First-principles data

Calculations on MoVS4 (space group No. 187) ((0001) plane strained biaxially by +1%) with rev-vdW-DF2 yield an average DOS within approximately ±0.2 eV of the Fermi level of 0.327 states/eV per atom, an electron spin polarization in an energy window around EF of -40.89 %, a highest spin magnetic moment among all atomic sites of 0.702 μB, a strain energy of 2.445 meV/atom and an avg. in-plane stress (+ = tension) of 2.401 GPa.
With PET-MAD-S 1.6 (machine-learned potential), we obtain for HfW2MoN4 (space group P-3m1) an elastic stiffness constant C44 of 252.9 GPa, a Poisson's ratio (Hill) of 0.248, a longitudinal sound speed in the polycrystalline material of 6.373 km/s, a vt (polycrystal) of 3.687 km/s and a θD from the mean sound velocity of 557.7 K.
With GGA-PBE, we obtain for hcp Co (space group P63/mmc) (-0.8% biaxial strain in the (0001) plane) (remark: without LO-TO splitting) a highest optical phonon frequency at Γ of 234 1/cm.
With DFT-LDA, we obtain for HfTi2VO8 (space group No. 3) (under uniaxial strain of +2% in the [010] direction, other dimensions fixed) a calculated bandgap energy of 0.00 eV.
With rVV10, we obtain for Fe2CoPd (space group No. 123) a magnetic moment per atom of 1.85 μ_B/atom.
With r²SCAN, we obtain for palladium silicide (space group No. 225) an average DOS within approximately ±0.2 eV of the Fermi level of 0.572 states/eV per atom and an avg. Fermi velocity vF of 5.919 10⁵ m/s.
Calculations on BaNiHfO4 (space group No. 107) with GGA-PBE (remark: doubtful) yield an average DOS within approximately ±0.2 eV of the Fermi level of 0.189 states/eV per atom.
Calculations on TaHf2C3 (space group No. 164) with PET-MAD-S 1.6 (machine-learned potential) yield an E_form of -1.02 eV/atom.
Calculations on Ag9InSnSb (space group No. 99) ([110] axis strained uniaxially by +0.8%) with SevenNet-l3i5 (machine-learned potential) yield an average volume per atom of 19.6 Å^3/atom.
With rigid-ion Morse (force field), we obtain for rutile germanium dioxide (space group No. 136) a B0 of 281 GPa. As measured, it has a bulk modulus of 257.6 GPa (rutile structure, 298 K, adiabatic).
With MACE-MPA-0 (machine-learned potential), we obtain for Al4As3Sb (space group Cm) a B0 of 71 GPa.
Calculations on AlTaO4 (space group Pc) with GGA-PBE yield a total energy with respect to the P2/c structure of 35.35 meV/atom.
With SevenNet-l3i5 (machine-learned potential), we obtain for ZrTa3Si8 (space group Amm2) a B0 of 168 GPa.
With revPBE, we obtain for a nanosheet of PbSnO2 (uniaxial strain εxx = -1.5%, x ∥ shortest lattice vector) (remark: doubtful) an EA of 3.03 eV.
Calculations on AuSn2Sb2 (space group No. 41) ((001) plane strained biaxially by -1%) with optB88-vdW yield a calculated bandgap energy of 0.00 eV.
Calculations on AlLuO3 (space group No. 12) with HSE06@PBE yield a calculated bandgap energy of 4.72 eV.